{"formula": "gallium zinc oxide (amorphous, 5 Ga per 1 Zn)", "case": "O atom (bonded to 2 Ga; 2.30 Å from the defect) at an O vacancy holding one H (charge +1; as H on metal; the missing O was bonded to 3 Ga; nearest metals Ga at 1.8 Å, Ga at 2.1 Å, Ga at 2.9 Å, Ga at 3.1 Å and Ga at 3.7 Å)", "xc": "LAK on r2SCAN geometries", "remark": "such values missed their lab check; a learned potential made the glass; includes a lasting rearrangement of the glass", "electric quadrupole coupling constant C_Q of the O-17 nucleus [MHz]": -6.03}
{"formula": "solution-phase oxidation by HO2⁻ of the Si–Si linkage in SiF3–SiH2OH (a cluster mimicking silicon, with water as solvent)", "case": "stepwise oxidative pathway, 1 M etchant, 3 added explicit waters", "xc": "ωB97M-V/C-PCM//B3LYP-D4", "remark": "this method missed its lab check", "effective activation Gibbs energy at 25 °C (maximum rise above the lowest preceding minimum, reactants and off-path minima included) [kJ/mol]": 67.6, "base-10 logarithm of the per-bond Eyring rate in s⁻¹ at 25 °C and an etchant concentration of 1 mol L⁻¹": 0.9}
{"formula": "amorphous mixed oxide of indium, gallium and zinc in the atomic proportions 2:3:1", "case": "Ga atom (neighbours O at 1.91, 1.94, 1.95 and 2.01 Å; H at 1.65 Å; nearest metal In at 2.87 Å; 1.65 Å from the defect) at an O vacancy with one H 2.0 Å away (charge -1; as H on metal; the missing O was bonded to 1 In and 2 Ga; the metals nearest to the vacant site are In at 1.5 Å, Ga at 2.0 Å, Ga at 2.6 Å, Zn at 3.3 Å and Ga at 3.4 Å)", "xc": "LAK on r2SCAN geometries", "remark": "such values missed their lab check; a learned potential made the glass; it may ionize in a larger cell; metals trap two of the electrons, and in HSE06 such forms are almost never as stable as charge +1", "⁷¹Ga quadrupole coupling C_Q (eQV_zz/h) [MHz]": -12.7, "electric field gradient asymmetry parameter": 0.79}
{"formula": "alpha-AlF3", "case": "substitutional selenium on the fluorine site (SeF)", "xc": "G₀W₀@r2SCAN + r2SCAN relaxation energies", "remark": "an unsure finite-size correction; the host's gap may be too narrow; not converged with the cell's size; not checked against measurements", "ε(3+/1+) − E_v [eV]": 4.85}
{"formula": "breaking of the Si-Ge bond in a cluster model of SiGe, SiF3-Ge(SiH3)3, on reaction with HF2⁻ in the aqueous phase", "case": "associative pathway, 3 additional explicit waters, etchant concentration 1 mol/L", "xc": "ωB97M-V/SMD//B3LYP-D4", "remark": "this method missed its lab check", "E_el(INT1, adduct) − E_el(separated reactants) [kJ/mol]": -84.5, "TS2 electronic energy relative to the reactant asymptote, Si-F formation with H transfer [kJ/mol]": -71.4, "electronic energy of the adduct intermediate IM2 with respect to the separated reactants [kJ/mol]": -102.9, "E_elec(TS3, Si–Ge cleavage) − ΣE_elec(isolated reactants) [kJ/mol]": -80.3, "electronic energy of INT3 with respect to the isolated reactants, scissile bond broken and a new group attached to the central atom [kJ/mol]": -93.6, "electronic energy ΔE of transition state 4 (H transfer) with respect to the free reactants [kJ/mol]": -83.1}
{"formula": "HfSi2", "sg": "Cmcm", "case": "C49 structure, axes c < a < b, in tension along [010], other stresses relaxed", "xc": "DFT-r2SCAN", "minimum phonon frequency over q-points commensurate with a small supercell at a tensile strain of 17.5% (excluding acoustic modes at Γ, imaginary given as negative) [THz]": 1.75}
{"formula": "amorphous mixed oxide of indium, gallium and zinc in the atomic proportions 1:2:1", "case": "Ga atom (bonded to 4 O; 2.78 Å from the defect) at an O vacancy holding two H (charge +2; as one H on metal and a hydroxyl; the missing O was bonded to 2 Ga and 1 Zn; nearest metals Ga at 1.6 Å, Zn at 2.7 Å, Ga at 2.8 Å, Ga at 2.8 Å and Ga at 3.1 Å)", "xc": "LAK on r2SCAN geometries", "remark": "such values missed their lab check; a learned potential made the glass", "⁷¹Ga quadrupole coupling C_Q (eQV_zz/h) [MHz]": -10.0}
{"formula": "reaction Ni(CH2CHCH2)(Cp)* → Ni(Cp)* + CH2CHCH2* on Si-terminated NiSi2(111) precovered with 5.2 I per nm²", "case": "in-plane cell area 1.15 nm²", "xc": "r2SCAN+rVV10//rev-vdW-DF2", "remark": "the same calculation in rev-vdW-DF2 missed its lab check on clean surfaces' barriers; it binds differently on the clean surface", "change in transition-state energy from the clean surface, with both energies relative to the gas [eV]": 0.81}
{"formula": "bilayer of HfSSe (S-Hf-Se from the bottom) on HfSSe (Se-Hf-S from the bottom) with its upper layer shifted 5/12 of the cell's long diagonal from AcB BaC stacking", "case": "sites lettered from the bottom, anions in capitals, AcB CbA is at 1/3", "xc": "r2SCAN+rVV10", "remark": "not checked against measurements", "stacking energy relative to AcB CbA [meV per unit cell]": 3.78, "perpendicular distance between facing atomic planes of neighbouring layers [Å]": 3.174}
{"formula": "short-circuited TiN(001)/PbZr0.5Ti0.5O3(001)/TiN(001) heterostructure with PbZr0.5Ti0.5O3 in the tetragonal P4mm phase", "case": "17 cation planes thick, ending in PbO, ordered alloy, rock-salt TiN strained to fit the film, abrupt single-domain model, at the interface that the polarization points toward", "xc": "r2SCAN+rVV10", "remark": "not checked against measurements; the electrode is strained by up to 5.5%", "N_contacts/A for Pb(film)–Ti(electrode) [per nm²]": 6.3, "smallest interatomic separation between film-side Pb and electrode-side Ti [Å]": 2.90, "average Pb–Ti contact length (Pb in the film, Ti in the electrode) [Å]": 2.90}
{"formula": "tetragonal Al2SbAs", "sg": "P-4m2, tetragonal", "case": "substitutional calcium on the aluminum site (CaAl), alloy with an ordered atomic arrangement", "xc": "DD-RSH-CAM", "nearest-neighbour distance d_NN of Ca (neighbour: As), charge +1 [Å]": 2.79, "magnitude of the Ca displacement from its lattice site for defect charge +1 [Å]": 0.51, "nearest-neighbour distance d_NN of Ca (neighbour: As), charge 0 [Å]": 2.75, "magnitude of the Ca displacement from its lattice site for defect charge 0 [Å]": 0.50, "nearest-neighbour distance d_NN of Ca (neighbour: As), charge -1 [Å]": 2.77, "magnitude of the Ca displacement from its lattice site for defect charge -1 [Å]": 0.42}
{"formula": "gaseous Fe(C6H6)(C4H6)⁻", "case": "doublet, anion of: (benzene)(butadiene)iron", "xc": "ωB97X-D3(BJ)", "remark": "the ion is at best metastable", "Hirshfeld partial charge on iron [e]": 0.09, "Hirshfeld charge on the benzene ligand [e]": -0.57, "Hirshfeld charge on the butadiene ligand [e]": -0.53, "Hirshfeld spin population on the Fe atom": 1.19, "Hirshfeld spin population on the benzene ligand": -0.10, "Hirshfeld spin population on the butadiene ligand": -0.09}
{"formula": "the aqueous cleavage of the Si-N bond of Si(OSi(OH)3)(OH)2-NHSiH3 (a cluster model of nitride with silica on it) by HF with H3PO4", "case": "3 further explicit waters, etchant at 1 mol/L, its parts already together, associative path", "xc": "ωB97M-V/C-PCM//B3LYP-D4", "remark": "this method missed its lab check", "Gibbs free energy of the reactant complex relative to the separated reactants at 25 °C [kJ/mol]": 16.0, "relative Gibbs energy of TS1 (Si-F formation, 25 °C, separated reactants taken as zero) [kJ/mol]": 26.4, "free energy of the adduct intermediate relative to the isolated reactants at 25 °C [kJ/mol]": -15.9, "G(TS2) − G(separated reactants) for the Si–N bond-breaking step at 25 °C [kJ/mol]": -10.2, "Gibbs free energy change from the separated reactants to the product complex at 25 °C [kJ/mol]": -53.7}
{"formula": "the third transition state in the aqueous cleavage of the Si-O bond of Si(OSiH3)3-OSiH3 (a cluster model of SiO2) by two HF", "case": "3 further explicit waters, etchant at 1 mol/L, its parts already together, associative path; at this point: Si-O breaks", "xc": "B3LYP-D4/C-PCM", "internuclear distance of the scissile Si–O bond to the leaving group [Å]": 2.178, "magnitude of the imaginary vibrational frequency [cm^-1]": 77}
{"formula": "amorphous In-Ga-Zn oxide (In:Ga:Zn = 2:1:2)", "case": "In atom (bonded to 5 O; to 6 O without the defect; 2.73 Å from the defect) at an O vacancy (charge +2; the missing O was bonded to 2 In, 1 Ga and 1 Zn; nearest metals Ga at 1.6 Å, Zn at 1.9 Å, In at 2.5 Å, In at 2.7 Å and In at 3.3 Å)", "xc": "HSE06 on r2SCAN geometries", "remark": "such values missed their lab check, which had only other elements; a learned potential made the glass; includes a lasting rearrangement of the glass", "C_Q(¹¹⁵In) [MHz]": -188}
{"formula": "conversion of surface-bound HCHO to surface-bound CH2 and one O adatom on Mo(110) with acac preadsorbed at an areal density of 2.3 nm⁻²", "case": "1.75 nm² cell, acac: acetylacetonate", "xc": "r2SCAN+rVV10//rev-vdW-DF2", "remark": "the same calculation in rev-vdW-DF2 missed its lab check on clean surfaces' barriers; the layer has a lower arrangement that the search missed; the clean surface's cell may differ in width", "change in transition-state energy from the clean surface, with both energies relative to the gas [eV]": 0.29}
{"formula": "rutile SnO2", "sg": "P42/mnm, tetragonal", "case": "indium–indium complex (InSn–InSn), charge -1, spin 1/2, about Cs symmetry, nucleus: In with 6 O at 2.09 to 2.25 Å, part of the defect, 2.25 Å from the atom with the most spin", "xc": "DFT-HSE06", "remark": "the isotropic part lacks core polarization", "¹¹⁵In hyperfine A-tensor eigenvalue with the smallest absolute value [MHz]": -52.8, "intermediate-magnitude principal value of the ¹¹⁵In hyperfine tensor [MHz]": -54.0, "A(¹¹⁵In) principal value (largest in magnitude) [MHz]": -59.1}
{"formula": "bare TiN(100)", "case": "reaction WF5* → WF4* + F* (further dissociation; following WF6 → WF5* + F*; the grafted W is bonded to one N of the surface), 1.16 nm² cell", "xc": "r2SCAN+rVV10", "remark": "not checked against measurements; its electronic state is in doubt", "activation barrier [eV]": 1.33, "barrier for the reverse reaction [eV]": 0.80}
{"formula": "α-Al2O3", "sg": "R-3c", "case": "Te on O's site, net spin 1 μB at charge +3 and 0 μB at charge +2, in a metastable form at charge +3", "xc": "HISS + one-dimensional multiphonon theory with HSE06 coupling", "remark": "one charge is never the lowest (negative U); the repulsion is overstated; depends on where the coupling is taken; such values missed their lab check badly, and real capture can be far faster", "σ_p(T = 300 K) for direct multiphonon capture of a hole at a defect of charge +2 [cm²]": 2.1e-23}
{"formula": "Ti(0001) (clean surface)", "case": "Si atom (in C6H12NSi2; bonded to N and 3 C; one of 2 alike) of reacted SiMe3(NHSiMe3) (split into C6H12NSi2 (on Ti) and 7 × H (on Ti)), surface coverage 0.84 nm⁻²", "xc": "r2SCAN+rVV10", "remark": "other products may be lower", "silicon–nitrogen bond length [Å]": 1.78, "shortest Si–C bond length [Å]": 1.83, "longest Si-C bond distance [Å]": 1.88, "vertical position with respect to the top non-H surface atom prior to adsorption [Å]": 2.7}
{"formula": "bare Co(0001)", "case": "ordered monolayer of the phosphonic acid C11H26NO3P (R-PO(OH)2 → RPO3H* + ½ H2, R = 11-aminoundecyl), 4.76 molecules per nm², 1 per cell", "xc": "optB88-vdW on rev-vdW-DF2 geometries", "remark": "not checked against measurements; noisy by about 0.05 eV", "substrate work function before coating [eV]": 5.24}
{"formula": "Au segregated to a substitutional site at the Σ5 (210)[001] STGB in fcc Cu", "case": "one Au atom per 0.14 nm² of GB area, tension normal to the GB at 0 K, lateral lattice parameters fixed, 30-site bicrystal, minimum width 3.6 Å, GB spacing 12 Å, strain relative to the length of the clean bicrystal", "xc": "DFT-r2SCAN", "remark": "not fully relaxed", "r_void (largest void, to the closest nucleus) at 27% applied strain [Å]": 2.6, "maximum lateral displacement between neighbouring atoms at 27% strain [Å]": 1.5}
{"formula": "substitutional Zr replacing Hf at the monoclinic HfO2 (110) twin boundary", "case": "most stable site, charge 0, one solute atom per 1.15 nm²", "xc": "DFT-r2SCAN", "solute-to-nearest-O distance for the Zr solute [Å]": 2.02, "Bader charge on the Zr solute atom [e]": 2.67, "Voronoi cell volume of the Zr solute [Å³]": 9.8}
{"formula": "NH3* on PF3-precovered Ru(0001), 2.9 PF3 nm⁻²", "case": "in-plane cell area 1.02 nm²", "xc": "rev-vdW-DF2", "total net Bader charge summed over the adsorbate atoms [e]": 0.18, "adsorption-induced work function change [eV]": -0.53, "highest-frequency harmonic mode of the adsorbate [cm^-1]": 3427}